Calculated properties

Gd$_8$AgGa$_7$O$_{24}$ [P2$_1$/c]; r²SCAN; volumetric mass density: 8.08 g/cm³; decomposition energy ΔE$_d$ (compound minus competing phases): 56 meV/atom; E$_{coh}$: 5.86 eV/atom